tetragonal FePd2Cu (I4/mmm), spins parallel; DFT (r2SCAN); magnetization M 0.97 μ_B/atom
monoclinic K4NiO4 (C2/m), spins alternating (010) planes; DFT (r2SCAN); magnetization M 0.00 μ_B/atom
Zr2TiVS8 (P-3m1); r2SCAN+D3(BJ)+SOC; magnetization M 0.08 μ_B/atom
cubic CsRbCdNiF6 (F-43m), spins alternating (111) planes; MS0; magnetization M 0.00 μ_B/atom
Co4SiGe (Pmn21); DFT (r2SCAN); magnetization M 0.53 μ_B/atom
monoclinic AgFeBr2I2 (C2); hybrid DFT (HSE06); magnetization M 0.00 μ_B/atom
rhombohedral Cr2Co2C (R-3m); DFT (r2SCAN); magnetization M 1.08 μ_B/atom
tetragonal CsK2MnSe4 (I-42m), spins parallel; B1WC; magnetization M 0.25 μ_B/atom
Be5Fe (F-43m), +1.5% uniaxial strain along [001]; DFT (r2SCAN); magnetization M 0.31 μ_B/atom
tetragonal Mn2GeSe4 (I-42m); DFT-PBEsol; magnetization M 0.00 μ_B/atom
rhombohedral CoPd5 (R32); PBEsol+SOC; magnetization M 0.63 μ_B/atom
tetragonal VBSbO (P4/nmm); hybrid DFT (HSE06); magnetization M 0.70 μ_B/atom
tetragonal VMn2Si (P4/mmm), +1.5% biaxial strain in the (001) plane; DFT-PBEsol; magnetization M 0.22 μ_B/atom
Sr2NdRuO6 (Fm-3m); DFT-PBEsol (remark: doubtful); magnetization M 0.06 μ_B/atom
hexagonal Mn4AuC2As (P-6m2); PBEsol+SOC; magnetization M 1.07 μ_B/atom
rhombohedral KSmSe2 (R-3m); MS-PBEl; magnetization M 1.25 μ_B/atom